- Au2Cu2SnSb (I4mm): MACE-MPA-0 (machine-learned potential) average volume per atom 19 Å3/atom
- C1 N1 Ta1 V3 (Imm2): AM05 average DOS within approximately ±0.2 eV of the Fermi level 0.778 states/eV per atom
- CdS (cadmium(II) sulfide) (P42/mnm), -1.2% uniaxial deformation along [110]: PBEsol (remark: doubtful) relative permittivity ε_r (electronic contribution, averaged over directions) 5.941, n_∞ (orientational average) 2.437; vs measured: unstrained CdS (P63mc): refractive index = 2.32; unstrained CdS (hexagonal, P63mc): electronic permittivity = 5.3 (298 K)
- Cd3 Pb1 Se4 (Pmmm): LDA (VWN) average DOS within approximately ±0.2 eV of the Fermi level 0.138 states/eV per atom
- La1 O1 P1 Zn1 (R-3m): MACE-MPA-0+D3(BJ) (machine-learned potential) average volume per atom 18 Å3/atom
- Ca5B3O9F (Cm), -0.75% uniaxial strain along [010]: r2SCAN (remark: without LO-TO splitting) top zone-centre optical mode 1346 1/cm
- Ca1 F6 K1 Sc1 (P-6): PBEsol ε(0) 13
- D022 VNi3 (I4/mmm): WC mean Fermi velocity ⟨v_F⟩ 2.711 10⁵ m/s